Simulation summary

## Hf2Zr2Al3 (space group P6/mmm)
optB86b-vdW results
density of states within about 0.4 eV of the Fermi level: 0.588 states/eV per atom

## TaNbN (space group P-3m1), neutral native niobium interstitial (Nb(i)), cell size N_atoms = 24
HSE results
density of states within about 0.4 eV of the Fermi level: 0.395 states/eV per atom

## Ti4N3 (space group I4/mmm)
optB86b-vdW results
density of states within about 0.4 eV of the Fermi level: 0.554 states/eV per atom

## TaRu3 (space group C2/m)
r²SCAN+SOC results
density of states within about 0.4 eV of the Fermi level: 0.992 states/eV per atom

## Au4In (space group C2/m), neutral Au-on-In antisite, 30-atom cell
r²SCAN results
density of states within about 0.4 eV of the Fermi level: 0.300 states/eV per atom

## Hf3Rh2Co (space group P4/mmm), rhodium-site iridium (Ir(Rh)), 12.5% Ir doping
r²SCAN results
density of states within about 0.4 eV of the Fermi level: 0.688 states/eV per atom
spin polarisation near the Fermi level: 6.57 %
largest spin moment on one atom: 1.513 μB

## D024 TiPt3 (space group P63/mmc), Sr substituting for Ti (site 2 of 2), 1 in 12
r²SCAN results
density of states within about 0.4 eV of the Fermi level: 0.458 states/eV per atom

## TiV (space group P4/nmm), titanium-site hafnium (Hf(Ti)), 1/16 substitution
HSE03 results
density of states within about 0.4 eV of the Fermi level: 1.087 states/eV per atom

## SrY3In4 (space group P4/mmm), neutral antisite yttrium on the strontium sublattice (Y(Sr)), cell size N_atoms = 32
GGA-PBEsol results
density of states within about 0.4 eV of the Fermi level: 0.613 states/eV per atom

## Ti8C3P2N3 (space group P-3m1)
SOGGA results
density of states within about 0.4 eV of the Fermi level: 0.337 states/eV per atom
shear modulus (Hill average): 163.1 GPa
Young's modulus (Hill average): 399.9 GPa
elastic constant C11: 417.7 GPa
elastic constant C12: 135.6 GPa
elastic constant C13: 160.3 GPa

## YPd7 (space group Fm-3m), La substituting for Y, 1 in 4
GAM results
density of states within about 0.4 eV of the Fermi level: 1.136 states/eV per atom

## La2Cu2O5 (space group Pbam), lanthanum-site yttrium (Y(La)), 1/8 substitution
r²SCAN results
density of states within about 0.4 eV of the Fermi level: 0.241 states/eV per atom

## Ru3Ni2Cu (space group C2)
HSE results
density of states within about 0.4 eV of the Fermi level: 0.798 states/eV per atom

## BaNi2Ga2 (space group Cmcm)
r²SCAN+SOC results
density of states within about 0.4 eV of the Fermi level: 0.600 states/eV per atom

## Ca2Mg2CuSe5 (space group Imm2)
TASK results
density of states within about 0.4 eV of the Fermi level: 0.375 states/eV per atom

## Zr2Pd2Ag2InAl (space group P-4m2), Cd substituting for In, 1 in 4
HSE results
density of states within about 0.4 eV of the Fermi level: 0.369 states/eV per atom